Calculated properties

When GaNiTa [I4mm] is calculated with r²SCAN (remark: without LO-TO splitting), the highest optical phonon frequency at Γ is 230 cm-1.
We ran SevenNet-0 (machine-learned potential) on Al$_{8}$P$_{4}$As$_{3}$Sb [P3m1] (remark: without LO-TO splitting) and found that its highest optical phonon frequency at Γ is 412 cm-1.
When Mo$_{2}$AgLaO$_{8}$ [I$\bar{4}$] is calculated with r²SCAN (remark: without LO-TO splitting), the highest optical phonon frequency at Γ is 892 cm-1.
We ran PET-OMat-S (machine-learned potential) on SnPb$_{2}$SSe$_{2}$ [P$\bar{3}$m1] (remark: without LO-TO splitting) and found that its highest optical phonon frequency at Γ is 189 cm-1.
When AgNaO$_{2}$ [C2/m] is calculated with PBEsol (remark: without LO-TO splitting), the highest optical phonon frequency at Γ is 579 cm-1.
When Pb$_{4}$GeS$_{3}$Se$_{2}$ [I4mm] (lattice fixed to that of Pb$_{4}$SnS$_{3}$Se$_{2}$) is calculated with PBEsol (remark: without LO-TO splitting), the highest optical phonon frequency at Γ is 239 cm-1.
When MoLi$_{3}$O$_{3}$F$_{3}$ [R3] (+2% biaxial strain in (0001), no Poisson relaxation) is calculated with r²SCAN (remark: without LO-TO splitting), the highest optical phonon frequency at Γ is 927 cm-1.
When NbS [P-6m2] (-2% biaxial strain in the (10-10) plane) is calculated with PBEsol (remark: without LO-TO splitting), the highest optical phonon frequency at Γ is 393 cm-1.
We ran r²SCAN on Pt$_{4}$AlTa [F$\bar{4}$3m] (remark: without LO-TO splitting) and found that its highest optical phonon frequency at Γ is 304 cm-1.
We ran MACE-MPA-0 (machine-learned potential) on Ca3ZnO4 [Cmmm] (remark: without LO-TO splitting) and found that its highest optical phonon frequency at Γ is 491 cm-1.
We ran r²SCAN on ZrRb$_{2}$Cl$_{2}$Br$_{4}$ [C2/m] (uniaxial strain ε = -1% along [010]) (remark: without LO-TO splitting) and found that its highest optical phonon frequency at Γ is 303 cm-1.
We ran HSE06+D3 on B2Cl3I3 [P-6] (at 0.5 GPa) (remark: without LO-TO splitting) and found that its highest optical phonon frequency at Γ is 950 cm-1.
When HfTi2N2 [Immm] is calculated with PBEsol (remark: without LO-TO splitting), the highest optical phonon frequency at Γ is 623 cm-1.
We ran PET-MAD-S 1.6+D3(BJ) (machine-learned potential) on As$_{2}$S$_{2}$Se [R$\bar{3}$m] (remark: without LO-TO splitting) and found that its highest optical phonon frequency at Γ is 321 cm-1.
We ran HISS on YGaH6 [R-3m] (-1% biaxial strain in the (0001) plane) (remark: without LO-TO splitting) and found that its highest optical phonon frequency at Γ is 1752 cm-1.
When TiSr$_{2}$O$_{3}$F$_{2}$ [P4/nmm] is calculated with PBEsol (remark: without LO-TO splitting), the highest optical phonon frequency at Γ is 878 cm-1.